compound & symmetry & case & method & remark & result & measured \\
\hline
W3Mo4 & I4/mmm & neutral W vacancy (next to 4 Mo and 4 W), 35-atom cell & HSE06 & - & density of states within about 0.4 eV of the Fermi level 0.431 states/eV per atom & - \\
Al$_9$Ni$_2$Sr & P6/mmm, hexagonal & Pd atom occupying a Ni lattice site, 1 out of 12 & BEEF-vdW & - & substitution energy 0.20 eV & - \\
MoNTa & P4/nmm, tetragonal & Li atom occupying a Mo lattice site, doped with 12.5% lithium & rev-vdW-DF2 & - & density of states within about 0.4 eV of the Fermi level 0.364 states/eV per atom & - \\
AlIn3O4 & Amm2 & - & SG4 & - & volume 16.7 Å³ per atom & - \\
As$_2$Cs$_2$In$_2$O & C2/m, monoclinic & - & MACE-MPA-0 (machine-learned potential) & - & formation energy -0.77 eV per atom & - \\
V5MnRu6 & Cmmm & - & GGA-PBEsol & not the ground state & net magnetic moment 0.39 μB per atom & - \\
Hf$_3$La$_2$Y$_2$ & Amm2, orthorhombic & - & PET-OMAD-S (machine-learned potential) & - & formation energy 0.17 eV per atom & - \\
KNa$_2$Sb (110) & Fm-3m, cubic & 5.4 Å thick film & GGA-PBEsol & - & electron affinity 2.25 eV & KNa2Sb (cubic, Fm-3m): electron affinity 1 eV (p-type) \\
Al$_3$Ga$_2$O$_8$ & C2/m, monoclinic & P atom occupying an O lattice site (site 1 of 3), 1 out of 16 & SevenNet-0 (machine-learned potential) & - & substitution energy 3.72 eV & - \\
orthorhombic barium disilicide & - & Na atom occupying a Si lattice site (site 2 of 3), 1 out of 16 & LDA & doubtful: the moment doesn't fit the electron count, so bands are partly filled on this k-mesh & net spin moment of the cell 0.699 μB; largest spin moment on one atom 0.061 μB & - \\
Ag$_5$CuSb$_2$Sn$_2$ & Pm, monoclinic & - & PET-OMat-S (machine-learned potential) & - & bulk modulus 66 GPa & - \\
EuRu$_2$Si$_2$ & I4/mmm, tetragonal & - & r²SCAN & - & bulk modulus 113 GPa & - \\
tetradymite-type Bi$_2$SeTe$_2$ & R-3m, rhombohedral & As atom occupying a Bi lattice site, 1 out of 14 & GW (G0W0@r²SCAN) & - & theoretical widest gap near the Fermi level 0.632 eV; theoretical gap between filled and empty levels 0.632 eV & undoped Bi2SeTe2 (R-3m): band gap 0.3 eV \\
InSr$_2$Zn$_7$ & P-4m2, tetragonal & - & r²SCAN & - & lattice constant a 4.383 Å; lattice constant c 10.87 Å & - \\
Cr$_6$Ge$_6$Sc (10-11) & P6/mmm, hexagonal & 11.5 Å thick film & r²SCAN & doubtful: the cells may be in different spin or electronic states, so their differences needn't come from the stated change & work function 4.63 eV & - \\
La$_4$Pd$_2$Sn$_5$ (110) & C2/m, monoclinic & 12.9 Å thick film & r²SCAN+SOC & - & work function 3.87 eV & - \\
As$_3$In$_8$P$_5$ & Cm, monoclinic & Ga atom occupying an In lattice site (site 4 of 6), doped with 12.5% gallium & N12-SX & - & theoretical widest gap near the Fermi level 1.210 eV; theoretical gap between filled and empty levels 1.210 eV & - \\
In$_3$Mg$_2$Pd$_2$ (100) & C2/m, monoclinic & 4.6 Å thick film & r²SCAN+SOC & - & work function 3.91 eV & - \\
Zr2Ni2In & Cmmm & (100) surface, 7.8 Å film & HSE06 & - & density of states within about 0.2 eV of the Fermi level 0.692 states/eV per atom & - \\
In2Se & P63/mmc & (0001) surface, 16.9 Å film & LDA & - & density of states within about 0.2 eV of the Fermi level 0.289 states/eV per atom & - \\
NiBiO4 & I41md & (110) surface, 9.5 Å film & HISS & - & largest spin moment on one atom 1.045 μB & - \\
TlCr5S8 & C2/m & neutral S vacancy (site 2 of 4), 28-atom cell & r²SCAN & not the ground state & mean outward shift of the defect site's first shell of neighbours 0.117 Å; largest shift of a host atom 0.488 Å & - \\
Sc5S6 & C2/m & (010) surface, 16.3 Å film & r²SCAN & - & work function 3.33 eV & - \\
TaNb2 & I4/mmm & (001) surface, 14.8 Å film & r²SCAN+SOC & - & surface energy 2.42 J/m² & - \\